Computed values

ZnHgSeTe in Pmm2, +1.5% biaxial strain in the (001) plane by DFT-PBE -> lattice constant a 4.420 Å, lattice constant b 4.472 Å, lattice constant c 6.128 Å, density 6.478 g/cm³, mean distance to the nearest neighbour 2.633 Å, shortest distance from Te to its first shell of neighbours 2.679 Å
SrCo4Pb2 in Fmmm by DFT-PBE -> lattice constant a 7.822 Å, lattice constant b 11.71 Å, lattice constant c 11.78 Å
BaZn2Ga2 in P4/nmm by DFT-PBE -> lattice constant a 4.520 Å, lattice constant c 11.12 Å, density 5.955 g/cm³, mean distance to the nearest neighbour 2.834 Å
YSc2AlN4 in Cm, -0.75% biaxial strain in the (100) plane by DFT (r2SCAN) -> lattice constant a 10.55 Å, lattice constant b 3.140 Å, lattice constant c 5.609 Å, density 4.731 g/cm³, mean distance to the nearest neighbour 2.138 Å, shortest distance from Al to its first shell of neighbours 2.029 Å
LiFeMnO4 in Imma by PBE+U -> lattice constant a 5.846 Å, lattice constant b 5.964 Å, lattice constant c 8.415 Å
ordered W0.5Mo0.5Co3 in P-6m2, -2% uniaxial strain along [11-20] by DFT-PBE -> lattice constant a 5.102 Å, lattice constant c 4.104 Å, density 11.52 g/cm³, mean distance to the nearest neighbour 2.463 Å, shortest distance from Co to its first shell of neighbours 2.430 Å, longest distance from Co to its first shell of neighbours 2.632 Å
Ag3Cu3Sn2 in Pm by DFT-PBE -> lattice constant a 5.201 Å, lattice constant b 4.598 Å, lattice constant c 5.728 Å, density 9.113 g/cm³, mean distance to the nearest neighbour 2.787 Å, β of the conventional cell 91.20 °
Li2GaAlGe2 in R3m by DFT-PBE -> lattice constant a 4.273 Å, lattice constant c 20.91 Å, density 3.856 g/cm³, mean distance to the nearest neighbour 2.608 Å